Simulation summary

Task: estimate the LAK on r2SCAN geometries result for a Ga atom (bonded to 4 O; 3.24 Å from the defect) at interstitial H (charge -1; as H on metal; nearest metals In at 1.7 Å, In at 3.0 Å, Ga at 3.2 Å, In at 3.3 Å and Zn at 3.6 Å) in low-density non-crystalline InGaZnO4 (mass density 4.75 g/cm³) (remark: such values missed their lab check; a learned potential made the glass; usually not the lowest form at this charge).
Answer: ⁷¹Ga quadrupolar coupling constant C_Q -14.9 MHz

Q: What does r2SCAN+rVV10 give for 5-atom tungsten nucleus on α-cristobalite SiO2(101) bearing 4.9 single (non-geminal) silanols per nm² (lowest-energy isomer identified, without surface reaction) (remark: this method missed its lab check; may include a change of the surface itself; rests on an intact structure that is metastable against reacting with the surface)?
A: The energy gain per atom on clustering of isolated adatoms (positive if clustering is favourable) is 4.26 eV, the adatom detachment energy (one atom, final state an isolated adatom) is 6.43 eV, the E_form per atom (vs. bulk metal) is 3.85 eV, the average binding energy per atom of the supported cluster, free-atom reference (positive = bound) is 4.50 eV and the fragmentation energy, N → 3 + 2 atoms, both fragments adsorbed is 7.50 eV.